DFT results

Q: What does GW (G0W0 from r²SCAN) give for ScZn3InO6 (R3m, No. 160) (at 4 GPa)?
A: The computed direct gap Eg,dir is 3.181 eV.

Task: estimate the PET-OMat-S (machine-learned potential) result for Mn5Si (Cmmm) (at 2 GPa).
Answer: lowest zone-centre optic mode frequency (negative when imaginary) 155.6 cm-1

Q: What does r2SCAN meta-GGA give for Ba2TiSnO6 (Fm-3m, No. 225)?
A: The lowest zone-centre optic mode frequency (negative when imaginary) is 126.4 cm-1, the Tr(κL)/3 at 300 K is 8.305 W/mK and the orientation-averaged phonon thermal conductivity at 300 K for isotopically pure material is 8.376 W/mK.

Q: What does HSE06 hybrid DFT give for FrCsBr2Cl2 (P-1, No. 2)?
A: The conduction-band effective mass is 1.21 m_e.

Q: What does HSE06 hybrid DFT give for CaYGe2 (Amm2, No. 38)?
A: The near-Fermi-level density of states (DOS, window half-width ≈ 0.2 eV) is 0.444 states/eV per atom and the average Fermi velocity is 4.524 10⁵ m/s.

Q: What does HSE06 hybrid DFT give for Sc2CoIn (P4/mmm, No. 123) (-0.5% biaxial strain in the (100) plane)?
A: The computed band-gap energy is 0.00 eV.

Q: What does optB88-vdW give for MgCd2S3 (P3m1, No. 156)?
A: The computed direct gap Eg,dir is 1.411 eV.

Q: What does HSE06 hybrid DFT give for LiMg (P-6m2, No. 187) (remark: doubtful: it includes the strain energy of another functional's geometry)?
A: The heat of formation is -0.03 eV per atom.

Task: estimate the TPSS result for TiTaWRu (P4mm, No. 99).
Answer: near-Fermi-level density of states (DOS, window half-width ≈ 0.2 eV) 0.604 states/eV per atom and average Fermi velocity 4.472 10⁵ m/s

Task: estimate the optB88-vdW result for MgLaAl2 (P4/mmm, No. 123).
Answer: near-Fermi-level density of states (DOS, window half-width ≈ 0.2 eV) 0.459 states/eV per atom

Task: estimate the r2SCAN meta-GGA result for CaPbCdO2ICl (Cm, No. 8).
Answer: average bond length from Cl to its 3 closest atoms 2.774 Å and average bond length from I to its 3 closest atoms 3.315 Å

Q: What does r2SCAN meta-GGA give for NaLuO2 (P63/mmc, No. 194) (at 4 GPa)?
A: The unit-cell parameter a is 3.274 Å, the c lattice constant is 10.97 Å, the crystal density is 7.501 g/cm3, the mean NN distance is 2.280 Å, the minimum first-shell distance around Lu is 2.219 Å and the maximum distance from Lu to its first-shell neighbors is 2.219 Å.

Task: estimate the MACE-MPA-0 (machine-learned potential) result for Ta4CuAg3Al4 (P2/m).
Answer: atomic volume 15.9 Å^3/atom

Q: What does SOGGA11 give for SrCa2O3 (P-3m1, No. 164)?
A: The K0 is 79 GPa.

Task: estimate the MACE-MPA-0 (machine-learned potential) result for BaMgCu2 (R-3m, No. 166).
Answer: C44 12.83 GPa, Poisson's ratio νH in the Hill approximation 0.283, speed of sound (longitudinal, polycrystalline) 3.354 km/s, transverse elastic wave velocity in the polycrystal 1.845 km/s and Debye temperature ΘD from the average sound velocity 208.3 K

Q: What does r²SCAN+SOC give for ZrHfCN (I-4m2, No. 119)?
A: The heat of formation is -1.58 eV per atom.